Calculated properties

Gd2CrO6 in I-42m, #121, constrained to the Gd2MoO6 lattice by MVS -> net spin moment 1.56 μB/atom
FeB-type MnB, (010) in-plane biaxial strain of +1.5% by GGA-PBEsol -> net spin moment 0.90 μB/atom; vs experiment: unstrained MnB (Pnma): saturation moment per atom = 0.96 μB
Ru2Co11NiZn2 in I4/mmm, -1% biaxial strain in the (001) plane by GGA-PBEsol -> net spin moment 0.73 μB/atom
Heusler TiCo2Al, +3% strain applied along the [001] axis by r2SCAN meta-GGA -> net spin moment 0.25 μB/atom; vs experiment: unstrained TiCo2Al (L2_1 Heusler, Fm-3m): saturation moment per atom = 0.185 μB
Fe3Co3Ni2 in Immm, #71 by r2SCAN meta-GGA -> net spin moment 1.94 μB/atom
Pt3Ni in P4/mmm, #123, -0.8% strain applied along the [001] axis by vdW-DF-C09 -> net spin moment 0.28 μB/atom
CaMgCo4 in F-43m by r2SCAN-L -> net spin moment 0.94 μB/atom
CoNiCu9Al in P3m1, #156 by HSE06 hybrid DFT -> net spin moment 0.15 μB/atom
Fe3Co2Al3 in R3m, at 3 GPa by AM05 -> net spin moment 0.42 μB/atom
Ti2FeIr2CuGa2 in P-4m2, #115, (001) in-plane biaxial strain of -1.5% by BEEF-vdW -> net spin moment 0.14 μB/atom
Ni8CuAu3 in P-6m2, #187, at 3 GPa by GGA-PBEsol (remark: doubtful) -> net spin moment 0.25 μB/atom
MnCr4Al in F-43m, #216 by GGA-PBEsol -> net spin moment 0.23 μB/atom